Task: estimate the PBEsol on HSE06 geometries result for a substitutional Ga impurity at the Si site in quartz (O$_2$Si) (P3$_2$21) (charge +1, spin 1, about C1 symmetry, nucleus: Si with 4 O at 1.58 to 1.69 Å, 1.69 Å from the atom with the most spin, the higher in isotropic coupling's size of 2 such) (remark: HSE06, which gave the structure, may spread the hole too far).
Answer: atomic spin population (Voronoi partitioning) -0.009 electrons

Task: estimate the DFT-HSE06 result for Se on Si's site next to a vacancy of Si in diamond cubic Si (Fd-3m) (charge 0, spin 1, about C3v symmetry, nucleus: Si with 4 Si at 2.35 to 2.37 Å, 2.37 Å from the atom with the most spin, mean of 6 alike) (remark: the ground state is unsure).
Answer: atomic spin population (Voronoi partitioning) 0.048 electrons, local s-channel spin population (PAW-sphere projection) 0.003 electrons, local p-channel spin population (PAW-sphere projection) 0.011 electrons and d contribution to the site's PAW-sphere spin magnetisation 0.003 electrons

Task: estimate the DD-PBE0 on HSE06 geometries result for the H–F complex (H$_\text{i}$–F$_\text{O}$) in monoclinic HfO$_2$ (P2$_1$/c) (charge -1, spin 1/2, on the O site with 3 Hf at a mean 2.08 Å, about C1 symmetry, nucleus: Hf with 6 O at 2.10 to 2.20 Å and 1 F at 2.19 Å, with the most spin) (remark: this charge is never the stable one).
Answer: atomic spin population (Voronoi partitioning) 0.236 electrons

Task: estimate the r2SCAN on HSE06 geometries result for N in an interstitial position in 4H-CSi (P6$_3$mc) (4H polytype, charge +2, spin 1/2, about Cs symmetry, nucleus: C with 4 Si at 1.84 to 1.90 Å, 2.73 Å from the atom with the most spin, mean of 2 alike).
Answer: atomic spin population (Voronoi partitioning) 0.025 electrons